Within rev-vdW-DF2//r²SCAN+rVV10, an inhibitor layer of aniline (bound by aniline + NH2* → C6H6N* + NH3) on aminated monoclinic HfO2(001), with 3.8 bridging NH2 and 3.8 bridging OH per nm² (1.06 nm² cell) (remark: r2SCAN+rVV10 missed its lab check on layers' densities and losses; the slab has a lower form) is found to have a saturation coverage θ_sat (filled until no sites remain or further molecules gain over 0.5 eV less than the first) of 3.8 molecules per nm².
Within RPBE//r²SCAN+rVV10, an inhibitor layer of trimethoxy(propyl)silane (bound by Si(nPr)(OMe)3 → SiC6H15O3* + ½ H2) on bare Pt(111) (1.67 nm² cell) (remark: r2SCAN+rVV10 missed its lab check on layers' densities and losses) is found to have a saturation coverage θ_sat (filled until no sites remain or further molecules gain over 0.5 eV less than the first) of 1.2 molecules per nm².
An inhibitor layer of p-toluidine (bound by toluidine → C7H8N* + ½ H2) on clean (110) facet of Mo (1.54 nm² surface unit cell) was studied in r²SCAN+rVV10 (remark: this method missed its lab check on layers' densities and losses), where its saturation coverage θ_sat (filled until no sites remain or further molecules gain over 2.0 eV less than the first) equals 2.0 molecules per nm².
Within rev-vdW-DF2//r²SCAN+rVV10, an inhibitor layer of 1,2,4-triazole (bound by triazole → C2H2N3* + ½ H2) on clean (111) facet of Cu (1.48 nm² surface unit cell) (remark: r2SCAN+rVV10 missed its lab check on layers' densities and losses) is found to have a saturation coverage θ_sat (filled until no sites remain or further molecules gain over 0.5 eV less than the first) of 4.7 molecules per nm².
An inhibitor layer of bis(dimethylamino)dimethylsilane (bound by SiMe2(NMe2)2 + H* → SiC4H12N* + C2H7N) on amorphous Al2O3 with 7.2×10¹⁴ OH/cm² (1.11 nm² surface unit cell) was studied in rev-vdW-DF2//r²SCAN+rVV10 (remark: r2SCAN+rVV10 missed its lab check on layers' densities and losses; one patch of a glass that a learned potential made; the full layer is bonded otherwise than a lone molecule; the slab has a lower form), where its saturation coverage θ_sat (filled until no sites remain or further molecules gain over 0.6 eV less than the first) equals 1.8 molecules per nm².
Within rev-vdW-DF2//r²SCAN+rVV10, an inhibitor layer of butanethiol (bound by BuSH + OH* → C4H9S* + H2O) on amorphous InGaZnO4 with 6.9×10¹⁴ OH/cm² (1.16 nm² surface unit cell) (remark: r2SCAN+rVV10 missed its lab check on layers' densities and losses; one patch of a glass that a learned potential made; the slab has a lower form) is found to have a saturation coverage θ_sat (filled until no sites remain or further molecules gain over 1.0 eV less than the first) of 5.2 molecules per nm².
An inhibitor layer of hexanethiol (bound by HexSH + OH* → C6H13S* + H2O) on amorphous SiO2 with 4.1×10¹⁴ OH/cm² (1.45 nm² surface unit cell) was studied in r²SCAN+rVV10 (remark: this method missed its lab check on layers' densities and losses; one patch of a glass that a learned potential made; the full layer is unfavourable at 200 °C and 100 Pa; the slab has a lower form; this layer may not form), where its saturation coverage θ_sat (filled until no sites remain or further molecules gain over 0.7 eV less than the first) equals 3.4 molecules per nm².
An inhibitor layer of butylamine (bound by BuNH2 → C4H10N* + ½ H2) on clean (100)-oriented TiN surface (1.78 nm² surface unit cell) was studied in RPBE//r²SCAN+rVV10 (remark: r2SCAN+rVV10 missed its lab check on layers' densities and losses), where its saturation coverage θ_sat (filled until no sites remain or further molecules gain over 0.5 eV less than the first) equals 5.0 molecules per nm².